First-principles data

SrZn2Ga6 (space group P4/mmm) / DFT-r2SCAN / mean Sr Bader volume: 20.3 Å3 / mean Zn Bader volume: 19.3 Å3 / mean Ga Bader volume: 19.5 Å3
LaNiRhSi2 (space group I-4m2) / DFT-r2SCAN / mean La Bader volume: 20.1 Å3 / mean Ni Bader volume: 13.9 Å3 / mean Rh Bader volume: 19.4 Å3 / mean Si Bader volume: 15.9 Å3
AuSiAs (space group C2) / DFT-r2SCAN / mean Au Bader volume: 25.6 Å3 / mean Si Bader volume: 14.5 Å3 / mean As Bader volume: 21.9 Å3
Nb12O29 (space group C2/m) / DFT-r2SCAN / mean Nb Bader volume: 9.7 Å3 / mean O Bader volume: 15.3 Å3
Pd5MnSc6 (space group Immm) / DFT-r2SCAN / mean Sc Bader volume: 11.2 Å3 / mean Mn Bader volume: 20.6 Å3 / mean Pd Bader volume: 26.1 Å3
CeLiNaF6 (space group P-31c) / DFT-r2SCAN / mean Na Bader volume: 8.3 Å3 / mean Li Bader volume: 3.0 Å3 / mean Ce Bader volume: 16.0 Å3 / mean F Bader volume: 16.3 Å3
terbium oxysulfide (Tb2O2S) (space group P-3m1) / DFT-r2SCAN / mean Tb Bader volume: 14.5 Å3 / mean O Bader volume: 13.9 Å3 / mean S Bader volume: 26.4 Å3
Er2S3 (space group P21/m) / DFT-r2SCAN / mean Er Bader volume: 14.8 Å3 / mean S Bader volume: 27.5 Å3
dimanganese nitride (Mn2N) (space group C2/m) / DFT-r2SCAN / mean Mn Bader volume: 11.5 Å3 / mean N Bader volume: 10.1 Å3
ScI2Cl (space group C2/m) / r2SCAN+rVV10 / mean Sc Bader volume: 10.7 Å3 / mean I Bader volume: 47.4 Å3 / mean Cl Bader volume: 32.6 Å3
Cr4MgS8 (space group R3m) / DFT-r2SCAN / mean Mg Bader volume: 5.4 Å3 / mean Cr Bader volume: 9.4 Å3 / mean S Bader volume: 24.4 Å3
Zn5NiZr (space group P4/mmm) / DFT-r2SCAN / mean Zr Bader volume: 14.7 Å3 / mean Ni Bader volume: 14.2 Å3 / mean Zn Bader volume: 16.0 Å3
In4IrS (space group Imma) / DFT-r2SCAN / mean Ir Bader volume: 26.8 Å3 / mean In Bader volume: 21.8 Å3 / mean S Bader volume: 24.8 Å3
hcp indium metal (space group P6_3/mmc) / DFT-r2SCAN / mean In Bader volume: 26.4 Å3
GaMgLa2Se5 (space group Cmc2_1) / r2SCAN+rVV10 / mean La Bader volume: 22.2 Å3 / mean Mg Bader volume: 6.2 Å3 / mean Ga Bader volume: 14.3 Å3 / mean Se Bader volume: 31.2 Å3
YSe3 (space group Cmcm) / r2SCAN+rVV10 / mean Y Bader volume: 14.4 Å3 / mean Se Bader volume: 26.0 Å3
Bi4Pd8S (space group Pmm2) / DFT-r2SCAN / mean Pd Bader volume: 17.9 Å3 / mean Bi Bader volume: 21.7 Å3 / mean S Bader volume: 16.8 Å3
Mn2LaP2 (space group I4/mmm) / DFT-r2SCAN / mean La Bader volume: 22.6 Å3 / mean Mn Bader volume: 12.1 Å3 / mean P Bader volume: 22.9 Å3
Ca6PdAg3 (space group P21/m) / DFT-r2SCAN / mean Ca Bader volume: 18.5 Å3 / mean Pd Bader volume: 42.3 Å3 / mean Ag Bader volume: 47.5 Å3
tripotassium hydrogen diselenate (K3HSe2O8) (space group C2/c) / DFT-r2SCAN / mean K Bader volume: 19.5 Å3 / mean H Bader volume: 1.1 Å3 / mean Se Bader volume: 8.4 Å3 / mean O Bader volume: 17.4 Å3
Ni3ScSi2 (space group P6/mmm) / DFT-r2SCAN / mean Sc Bader volume: 10.9 Å3 / mean Ni Bader volume: 13.6 Å3 / mean Si Bader volume: 12.7 Å3
La6PTe3S2 (space group C2/m) / r2SCAN+rVV10 / mean La Bader volume: 23.7 Å3 / mean P Bader volume: 32.1 Å3 / mean Te Bader volume: 41.5 Å3 / mean S Bader volume: 28.9 Å3
GaZn3Au4Sr2 (space group P-4m2) / DFT-r2SCAN / mean Sr Bader volume: 19.1 Å3 / mean Au Bader volume: 27.6 Å3 / mean Zn Bader volume: 15.6 Å3 / mean Ga Bader volume: 17.6 Å3
CuSm2CsSe4 (space group Cmcm) / r2SCAN+rVV10 / mean Cs Bader volume: 34.0 Å3 / mean Sm Bader volume: 18.8 Å3 / mean Cu Bader volume: 14.8 Å3 / mean Se Bader volume: 34.1 Å3